Simulation summary

When Rb3SeS2 (space group P-62m) is calculated with AMSET without the carriers' screening of phonons (r2SCAN's bands fitted to HSE06's, with spin-orbit coupling), the AMSET-calculated electron mobility μe at 600 K is 5 cm²/(V s), the maximum n-type power factor at 600 K (AMSET) is 6.0 μW/(cm K²), the AMSET-predicted Seebeck coefficient α at 600 K for 10¹⁹ cm⁻³ electron doping is -457 uV/K, the maximum figure of merit zT under electron doping at 600 K using an assumed lattice thermal conductivity is 0.31, the AMSET electron mobility along the second-best axis at 600 K is 0.0 cm²/(V s) and the polar optical phonon scattering rate of electrons in the pure crystal at 600 K is 712.2 per ps.

When Bi₂TeS₂ (space group R3̄m, #166) (temperature: 600, bands: hse06, carriers: electrons, doping: 19) is calculated with AMSET without the carriers' screening of phonons (r2SCAN's bands fitted to HSE06's, with spin-orbit coupling), the AMSET-calculated electron mobility μe at 600 K is 83 cm²/(V s), the AMSET electron mobility along the second-best axis at 600 K is 120 cm²/(V s), the ratio of POP to total scattering rate for electrons in the pristine crystal at T = 600 K is 97 %, the polar optical phonon scattering rate of electrons in the pure crystal at 600 K is 102.7 per ps, the electron mobility at n = 10¹⁹ cm⁻³ and 600 K (AMSET) is 68 cm²/(V s) and the n-type electrical conductivity from AMSET at a carrier density of 10¹⁹ cm⁻³ and T = 600 K is 109 S/cm.

When ordered MoSe₀.₅S₁.₅ (space group P3m1, #156) is calculated with AMSET without the carriers' screening of phonons (r2SCAN's bands fitted to HSE06's, with spin-orbit coupling), the AMSET-calculated electron mobility μe at 600 K is 150 cm²/(V s), the maximum n-type power factor at 600 K (AMSET) is 43.6 μW/(cm K²), the AMSET-predicted Seebeck coefficient α at 600 K for 10¹⁹ cm⁻³ electron doping is -425 uV/K, the maximum figure of merit zT under electron doping at 600 K using an assumed lattice thermal conductivity is 1.58, the AMSET electron mobility along the second-best axis at 600 K is 219 cm²/(V s) and the polar optical phonon scattering rate of electrons in the pure crystal at 600 K is 4.2 per ps.

When bismuth selenide (Bi₂Se₃) (space group Pnma, #62) is calculated with AMSET without the carriers' screening of phonons (r2SCAN's bands fitted to HSE06's, with spin-orbit coupling), the AMSET-calculated electron mobility μe at 600 K is 18 cm²/(V s), the maximum n-type power factor at 600 K (AMSET) is 5.2 μW/(cm K²), the AMSET-predicted Seebeck coefficient α at 600 K for 10¹⁹ cm⁻³ electron doping is -327 uV/K, the maximum figure of merit zT under electron doping at 600 K using an assumed lattice thermal conductivity is 0.27, the AMSET electron mobility along the second-best axis at 600 K is 19 cm²/(V s) and the polar optical phonon scattering rate of electrons in the pure crystal at 600 K is 182.2 per ps.

When CuAu-I In₀.₅Al₀.₅As is calculated with AMSET without the carriers' screening of phonons (r2SCAN's bands fitted to HSE06's, with spin-orbit coupling), the AMSET-calculated electron mobility μe at 600 K is 641 cm²/(V s), the AMSET-predicted Seebeck coefficient α at 600 K for 10¹⁹ cm⁻³ electron doping is -132 uV/K, the AMSET electron mobility along the second-best axis at 600 K is 761 cm²/(V s), the polar optical phonon scattering rate of electrons in the pure crystal at 600 K is 23.0 per ps, the ratio of POP to total scattering rate for electrons in the pristine crystal at T = 600 K is 95 % and the n-type electrical conductivity from AMSET at a carrier density of 10¹⁹ cm⁻³ and T = 600 K is 557 S/cm.

We ran AMSET without the carriers' screening of phonons (r2SCAN's bands fitted to HSE06's, with spin-orbit coupling) on PbLu₂Te₄ (space group P2/m, #10) and found that its AMSET-calculated electron mobility μe at 600 K is 23 cm²/(V s), its maximum n-type power factor at 600 K (AMSET) is 15.4 μW/(cm K²), its AMSET-predicted Seebeck coefficient α at 600 K for 10¹⁹ cm⁻³ electron doping is -399 uV/K, its maximum figure of merit zT under electron doping at 600 K using an assumed lattice thermal conductivity is 0.65, its AMSET electron mobility along the second-best axis at 600 K is 21 cm²/(V s) and its polar optical phonon scattering rate of electrons in the pure crystal at 600 K is 203.9 per ps.

When CdZn₂O₃ (space group Cc, #9) is calculated with AMSET without the carriers' screening of phonons (r2SCAN's bands fitted to HSE06's, with spin-orbit coupling), the AMSET-calculated electron mobility μe at 600 K is 72 cm²/(V s), the maximum n-type power factor at 600 K (AMSET) is 3.4 μW/(cm K²), the AMSET-predicted Seebeck coefficient α at 600 K for 10¹⁹ cm⁻³ electron doping is -186 uV/K, the maximum figure of merit zT under electron doping at 600 K using an assumed lattice thermal conductivity is 0.17, the AMSET electron mobility along the second-best axis at 600 K is 71 cm²/(V s) and the polar optical phonon scattering rate of electrons in the pure crystal at 600 K is 89.7 per ps.

We ran AMSET without the carriers' screening of phonons (r2SCAN's bands fitted to HSE06's, with spin-orbit coupling) on TlBiS2 (space group R-3m) and found that its AMSET-calculated electron mobility μe at 600 K is 66 cm²/(V s), its maximum n-type power factor at 600 K (AMSET) is 8.6 μW/(cm K²), its AMSET-predicted Seebeck coefficient α at 600 K for 10¹⁹ cm⁻³ electron doping is -190 uV/K, its maximum figure of merit zT under electron doping at 600 K using an assumed lattice thermal conductivity is 0.24, its AMSET electron mobility along the second-best axis at 600 K is 80 cm²/(V s) and its polar optical phonon scattering rate of electrons in the pure crystal at 600 K is 134.8 per ps.

When ZnBe₃Te₄ (space group P4̄3m, #215) is calculated with AMSET without the carriers' screening of phonons (r2SCAN's bands fitted to HSE06's, with spin-orbit coupling), the AMSET-calculated electron mobility μe at 600 K is 53 cm²/(V s), the maximum n-type power factor at 600 K (AMSET) is 37.3 μW/(cm K²), the AMSET-predicted Seebeck coefficient α at 600 K for 10¹⁹ cm⁻³ electron doping is -432 uV/K, the maximum figure of merit zT under electron doping at 600 K using an assumed lattice thermal conductivity is 1.10, the AMSET electron mobility along the second-best axis at 600 K is 53 cm²/(V s) and the polar optical phonon scattering rate of electrons in the pure crystal at 600 K is 59.8 per ps.

We ran AMSET without the carriers' screening of phonons (r2SCAN's bands fitted to HSE06's, with spin-orbit coupling) on RbAs (space group P2₁2₁2₁, #19) and found that its AMSET-calculated electron mobility μe at 600 K is 11 cm²/(V s), its maximum n-type power factor at 600 K (AMSET) is 3.2 μW/(cm K²), its AMSET-predicted Seebeck coefficient α at 600 K for 10¹⁹ cm⁻³ electron doping is -326 uV/K, its maximum figure of merit zT under electron doping at 600 K using an assumed lattice thermal conductivity is 0.17, its AMSET electron mobility along the second-best axis at 600 K is 8 cm²/(V s) and its polar optical phonon scattering rate of electrons in the pure crystal at 600 K is 276.2 per ps.

When Ga4SbAs3 (space group P-43m) is calculated with AMSET without the carriers' screening of phonons (r2SCAN's bands fitted to HSE06's, with spin-orbit coupling), the AMSET-calculated electron mobility μe at 600 K is 1943 cm²/(V s), the AMSET-predicted Seebeck coefficient α at 600 K for 10¹⁹ cm⁻³ electron doping is -107 uV/K, the AMSET electron mobility along the second-best axis at 600 K is 1943 cm²/(V s), the polar optical phonon scattering rate of electrons in the pure crystal at 600 K is 9.7 per ps, the ratio of POP to total scattering rate for electrons in the pristine crystal at T = 600 K is 91 % and the n-type electrical conductivity from AMSET at a carrier density of 10¹⁹ cm⁻³ and T = 600 K is 1117 S/cm.

When ZnSiAsP (space group I2₁2₁2₁, #24) is calculated with AMSET without the carriers' screening of phonons (r2SCAN's bands fitted to HSE06's, with spin-orbit coupling), the AMSET-calculated electron mobility μe at 600 K is 148 cm²/(V s), the maximum n-type power factor at 600 K (AMSET) is 38.2 μW/(cm K²), the AMSET-predicted Seebeck coefficient α at 600 K for 10¹⁹ cm⁻³ electron doping is -363 uV/K, the maximum figure of merit zT under electron doping at 600 K using an assumed lattice thermal conductivity is 1.21, the AMSET electron mobility along the second-best axis at 600 K is 149 cm²/(V s) and the polar optical phonon scattering rate of electrons in the pure crystal at 600 K is 26.1 per ps.

We ran AMSET without the carriers' screening of phonons (r2SCAN's bands fitted to HSE06's, with spin-orbit coupling) on arsenopyrite-type RuSbTe and found that its AMSET-calculated electron mobility μe at 600 K is 17 cm²/(V s), its maximum n-type power factor at 600 K (AMSET) is 44.5 μW/(cm K²), its AMSET-predicted Seebeck coefficient α at 600 K for 10¹⁹ cm⁻³ electron doping is -527 uV/K, its maximum figure of merit zT under electron doping at 600 K using an assumed lattice thermal conductivity is 1.28, its AMSET electron mobility along the second-best axis at 600 K is 14 cm²/(V s) and its polar optical phonon scattering rate of electrons in the pure crystal at 600 K is 69.4 per ps.

When BeZnSi₂P₄ (space group I4̄, #82) is calculated with AMSET without the carriers' screening of phonons (r2SCAN's bands fitted to HSE06's, with spin-orbit coupling), the AMSET-calculated electron mobility μe at 600 K is 194 cm²/(V s), the maximum n-type power factor at 600 K (AMSET) is 55.5 μW/(cm K²), the AMSET-predicted Seebeck coefficient α at 600 K for 10¹⁹ cm⁻³ electron doping is -392 uV/K, the maximum figure of merit zT under electron doping at 600 K using an assumed lattice thermal conductivity is 1.61, the AMSET electron mobility along the second-best axis at 600 K is 182 cm²/(V s) and the polar optical phonon scattering rate of electrons in the pure crystal at 600 K is 20.1 per ps.

We ran AMSET without the carriers' screening of phonons (r2SCAN's bands fitted to HSE06's, with spin-orbit coupling) on Lu₃Au₃Sb₄ (space group I4̄3d, #220) and found that its AMSET-calculated electron mobility μe at 600 K is 151 cm²/(V s), its maximum n-type power factor at 600 K (AMSET) is 73.7 μW/(cm K²), its AMSET-predicted Seebeck coefficient α at 600 K for 10¹⁹ cm⁻³ electron doping is -381 uV/K, its maximum figure of merit zT under electron doping at 600 K using an assumed lattice thermal conductivity is 1.92, its AMSET electron mobility along the second-best axis at 600 K is 151 cm²/(V s) and its polar optical phonon scattering rate of electrons in the pure crystal at 600 K is 35.6 per ps.

When Cs3Bi7Se12 (space group Cm) is calculated with AMSET without the carriers' screening of phonons (r2SCAN's bands fitted to HSE06's, with spin-orbit coupling), the AMSET-calculated electron mobility μe at 600 K is 22 cm²/(V s), the maximum n-type power factor at 600 K (AMSET) is 3.1 μW/(cm K²), the AMSET-predicted Seebeck coefficient α at 600 K for 10¹⁹ cm⁻³ electron doping is -264 uV/K, the maximum figure of merit zT under electron doping at 600 K using an assumed lattice thermal conductivity is 0.17, the AMSET electron mobility along the second-best axis at 600 K is 28 cm²/(V s) and the polar optical phonon scattering rate of electrons in the pure crystal at 600 K is 234.1 per ps.

When LiZnInF₆ (space group P321, #150) is calculated with AMSET without the carriers' screening of phonons (r2SCAN's bands fitted to HSE06's, with spin-orbit coupling), the AMSET-calculated electron mobility μe at 600 K is 5 cm²/(V s), the maximum n-type power factor at 600 K (AMSET) is 1.2 μW/(cm K²), the AMSET-predicted Seebeck coefficient α at 600 K for 10¹⁹ cm⁻³ electron doping is -285 uV/K, the maximum figure of merit zT under electron doping at 600 K using an assumed lattice thermal conductivity is 0.06, the AMSET electron mobility along the second-best axis at 600 K is 5 cm²/(V s) and the polar optical phonon scattering rate of electrons in the pure crystal at 600 K is 590.6 per ps.

We ran AMSET without the carriers' screening of phonons (r2SCAN's bands fitted to HSE06's, with spin-orbit coupling) on YScSe3 (space group Cmcm) and found that its AMSET-calculated electron mobility μe at 600 K is 16 cm²/(V s), its maximum n-type power factor at 600 K (AMSET) is 5.3 μW/(cm K²), its AMSET-predicted Seebeck coefficient α at 600 K for 10¹⁹ cm⁻³ electron doping is -318 uV/K, its maximum figure of merit zT under electron doping at 600 K using an assumed lattice thermal conductivity is 0.24, its AMSET electron mobility along the second-best axis at 600 K is 12 cm²/(V s) and its polar optical phonon scattering rate of electrons in the pure crystal at 600 K is 189.1 per ps.

We ran AMSET without the carriers' screening of phonons (r2SCAN's bands fitted to HSE06's, with spin-orbit coupling) on MgCd₂Se₃ (space group Imm2, #44) and found that its AMSET-calculated electron mobility μe at 600 K is 90 cm²/(V s), its maximum n-type power factor at 600 K (AMSET) is 3.5 μW/(cm K²), its AMSET-predicted Seebeck coefficient α at 600 K for 10¹⁹ cm⁻³ electron doping is -170 uV/K, its maximum figure of merit zT under electron doping at 600 K using an assumed lattice thermal conductivity is 0.18, its AMSET electron mobility along the second-best axis at 600 K is 88 cm²/(V s) and its polar optical phonon scattering rate of electrons in the pure crystal at 600 K is 110.4 per ps.

We ran AMSET without the carriers' screening of phonons (r2SCAN's bands fitted to HSE06's, with spin-orbit coupling) on Cd₃SeS₂ (space group Cmc2₁, #36) (temperature: 600, bands: hse06, carriers: electrons, doping: 19) and found that its AMSET-calculated electron mobility μe at 600 K is 98 cm²/(V s), its AMSET electron mobility along the second-best axis at 600 K is 95 cm²/(V s), its ratio of POP to total scattering rate for electrons in the pristine crystal at T = 600 K is 95 %, its polar optical phonon scattering rate of electrons in the pure crystal at 600 K is 101.1 per ps, its electron mobility at n = 10¹⁹ cm⁻³ and 600 K (AMSET) is 77 cm²/(V s) and its n-type electrical conductivity from AMSET at a carrier density of 10¹⁹ cm⁻³ and T = 600 K is 123 S/cm.

When cuprite (cuprous oxide) is calculated with AMSET without the carriers' screening of phonons (r2SCAN's bands fitted to HSE06's, with spin-orbit coupling), the AMSET-calculated electron mobility μe at 600 K is 53 cm²/(V s), the AMSET-predicted Seebeck coefficient α at 600 K for 10¹⁹ cm⁻³ electron doping is -365 uV/K, the AMSET electron mobility along the second-best axis at 600 K is 53 cm²/(V s), the polar optical phonon scattering rate of electrons in the pure crystal at 600 K is 24.5 per ps, the ratio of POP to total scattering rate for electrons in the pristine crystal at T = 600 K is 64 % and the n-type electrical conductivity from AMSET at a carrier density of 10¹⁹ cm⁻³ and T = 600 K is 52 S/cm.

When beta-Zr₂N₂S is calculated with AMSET without the carriers' screening of phonons (r2SCAN's bands fitted to HSE06's, with spin-orbit coupling), the AMSET-calculated electron mobility μe at 600 K is 48 cm²/(V s), the maximum n-type power factor at 600 K (AMSET) is 9.7 μW/(cm K²), the AMSET-predicted Seebeck coefficient α at 600 K for 10¹⁹ cm⁻³ electron doping is -300 uV/K, the maximum figure of merit zT under electron doping at 600 K using an assumed lattice thermal conductivity is 0.42, the AMSET electron mobility along the second-best axis at 600 K is 60 cm²/(V s) and the polar optical phonon scattering rate of electrons in the pure crystal at 600 K is 84.7 per ps.

We ran AMSET without the carriers' screening of phonons (r2SCAN's bands fitted to HSE06's, with spin-orbit coupling) on Ag₂InGaO₄ (space group P3̄m1, #164) and found that its AMSET-calculated electron mobility μe at 600 K is 43 cm²/(V s), its maximum n-type power factor at 600 K (AMSET) is 3.6 μW/(cm K²), its AMSET-predicted Seebeck coefficient α at 600 K for 10¹⁹ cm⁻³ electron doping is -232 uV/K, its maximum figure of merit zT under electron doping at 600 K using an assumed lattice thermal conductivity is 0.17, its AMSET electron mobility along the second-best axis at 600 K is 36 cm²/(V s) and its polar optical phonon scattering rate of electrons in the pure crystal at 600 K is 111.0 per ps.

When CuCd₂AlS₄ (space group I4̄, #82) is calculated with AMSET without the carriers' screening of phonons (r2SCAN's bands fitted to HSE06's, with spin-orbit coupling), the AMSET-calculated electron mobility μe at 600 K is 75 cm²/(V s), the maximum n-type power factor at 600 K (AMSET) is 3.9 μW/(cm K²), the AMSET-predicted Seebeck coefficient α at 600 K for 10¹⁹ cm⁻³ electron doping is -197 uV/K, the maximum figure of merit zT under electron doping at 600 K using an assumed lattice thermal conductivity is 0.20, the AMSET electron mobility along the second-best axis at 600 K is 76 cm²/(V s) and the polar optical phonon scattering rate of electrons in the pure crystal at 600 K is 96.7 per ps.